Computed values

We ran r2SCAN meta-GGA on orthorhombic Sc$_{11}$Ag$_{4}$Zn$_{9}$ [Cmmm, No. 65] and found that its electronic DOS at the Fermi energy is 0.72 per eV per atom.
We ran r²SCAN+rVV10 shifted to the HSE06 gap on triclinic C$_{42}$H$_{30}$N$_{2}$O$_{2}$ [P$\bar{1}$, No. 2] and found that its long-wavelength refractive index is 1.91, its ion-clamped dielectric constant is 3.66, its n(589 nm) is 2.04, its long-wavelength birefringence is 0.375, its birefringence Δn at 589 nm is 0.510 and its reciprocal dispersive power is 5.0.
We ran r2SCAN meta-GGA on tetragonal CaSmCuO$_{3}$Cl [P4/nmm, No. 129] and found that its m*$_{DOS}$ (electrons) is 2.7 m0, its 300 K effective density of conduction-band states N$_{C}$ is 1.1e+20 cm^-3, its CB1–CB2 separation within the CBM spin channel is 0.00 eV, its effective mass (holes) is 0.54 m0, its density-of-states mass m$_{d}$* for holes is 2.6 m0 and its effective density of states in the valence band at room temperature is 1e+20 cm^-3.
We ran r2SCAN meta-GGA on Ca2Mg2Cu [Ibam] and found that its Ca 3d projected DOS at the Fermi level (states/eV per Ca atom) is 0.75 and its Cu 3d projected DOS at the Fermi level (states/eV per Cu atom) is 0.079.